Calculated properties

1. orthorhombic InHI (Immm, No. 71): evGW0@PBEsol computed energy gap 2.50 eV
2. monoclinic chromium arsenide (CrAs2) (C2/m, No. 12), uniaxially strained by +4.5% along [001]: PBEsol+DMFT computed energy gap 0.00 eV